CrIr5As in P4/mmm was studied in PET-OMat-S (machine-learned potential) (remark: without LO-TO splitting), where its highest phonon wavenumber at q = 0 (without LO–TO splitting) equals 260 cm^-1.
Au4Ga in I-42m was studied in PET-OMat-S (machine-learned potential) (remark: without LO-TO splitting), where its highest phonon wavenumber at q = 0 (without LO–TO splitting) equals 208 cm^-1.
Zr6Zn7 in #166 was studied in MACE-MPA-0 (machine-learned potential) (remark: without LO-TO splitting), where its highest phonon wavenumber at q = 0 (without LO–TO splitting) equals 183 cm^-1.
Within DFT (PBEsol), MgZn4S3Se2 in #119 (remark: without LO-TO splitting) is found to have a highest phonon wavenumber at q = 0 (without LO–TO splitting) of 359 cm^-1.
Within MACE-MPA-0 (machine-learned potential), IrCo3Ni4Ge4 in #156 (remark: without LO-TO splitting) is found to have a highest phonon wavenumber at q = 0 (without LO–TO splitting) of 265 cm^-1.
Cr4Mg2CAs in #164 was studied in PET-OMat-S (machine-learned potential) (remark: without LO-TO splitting), where its highest phonon wavenumber at q = 0 (without LO–TO splitting) equals 666 cm^-1.
Within DFT (PBEsol), B2PAs in R3m (-1.2% biaxial strain in the (10-10) plane) (remark: without LO-TO splitting) is found to have a highest phonon wavenumber at q = 0 (without LO–TO splitting) of 797 cm^-1.
Within PET-OMat-S (machine-learned potential), Pd5CuCd4 in P4/mmm (remark: without LO-TO splitting) is found to have a highest phonon wavenumber at q = 0 (without LO–TO splitting) of 191 cm^-1.
ScRhPb in #62 was studied in MACE-MPA-0 (machine-learned potential) (remark: without LO-TO splitting), where its highest phonon wavenumber at q = 0 (without LO–TO splitting) equals 210 cm^-1.
ReNiSn in #216 was studied in DFT (PBEsol) (remark: without LO-TO splitting), where its highest phonon wavenumber at q = 0 (without LO–TO splitting) equals 238 cm^-1.
PtNi8CuSn2 in #156 was studied in PET-OMat-S (machine-learned potential) (remark: without LO-TO splitting), where its highest phonon wavenumber at q = 0 (without LO–TO splitting) equals 234 cm^-1.
Within MACE-MPA-0 (machine-learned potential), In3PAs2 in #123 (remark: without LO-TO splitting) is found to have a highest phonon wavenumber at q = 0 (without LO–TO splitting) of 143 cm^-1.
TbPtP in #216 was studied in DFT (PBEsol) (remark: without LO-TO splitting), where its highest phonon wavenumber at q = 0 (without LO–TO splitting) equals 195 cm^-1.
SrNiIn in #62 was studied in DFT (PBEsol) (remark: without LO-TO splitting), where its highest phonon wavenumber at q = 0 (without LO–TO splitting) equals 161 cm^-1.
Cd2Hg2Se3Te in #156 was studied in Stillinger-Weber (force field) (remark: without LO-TO splitting), where its highest phonon wavenumber at q = 0 (without LO–TO splitting) equals 246 cm^-1.
Within SevenNet-0 (machine-learned potential), Mg2Cu2BiSb in P-4m2 (remark: without LO-TO splitting) is found to have a highest phonon wavenumber at q = 0 (without LO–TO splitting) of 211 cm^-1.